{"compound": "amorphous Hf2Si2O5N2 network", "system": "reaction Si-O + NH3 → Si-NH2 + H-O of one molecule with one Si-O bond, for a typical Si–O bond of 1.6 Å, with 2 O and 2 N neighbors on the attacked Si and 1 Si and 2 Hf on the leaving O, whose other bonds make angles of 94° and 154° with this bond", "method": "transition-state theory on r2SCAN+rVV10", "remark": "not checked against measurements; a learned potential made the glass; other bonds change too; the search is unsure in glasses with a metal; the highest of 3 saddles; rough, as the saddle's unstable mode wasn't resolved; a higher saddle may lie on the way; no tunnelling or back reaction", "log10(r/s⁻¹) for the per-bond rate r at 400 °C and an equilibrium gas pressure of 1 bar": -14.4, "log10(r/s⁻¹) for the per-bond rate r at 900 °C and an equilibrium gas pressure of 1 bar": -6.5}
{"compound": "zinc blende SiGe", "system": "Mn interstitial (Mn(i)), an ordered alloy, charge +1, spin 2, about C3v symmetry, nucleus: Ge with 4 Si at 2.40 Å, 4.8 Å from the atom with the most spin", "method": "r2SCAN on HSE06 geometries", "∫(ρ↑ − ρ↓) dV over the atom's Voronoi cell [electrons]": -0.001}